Simulation summary

* Ti<sub>3</sub>Ta<sub>2</sub>NbC<sub>6</sub> [#10]: PBEsol density of states within about 0.4 eV of the Fermi level 0.289 states/eV per atom, energy of mixing from TiTaC2 and TiNbC2 in the P2/m structure -1.283 meV/atom
* Ba<sub>2</sub>NbTiO<sub>6</sub> [#123]: PBEsol density of states within about 0.4 eV of the Fermi level 0.214 states/eV per atom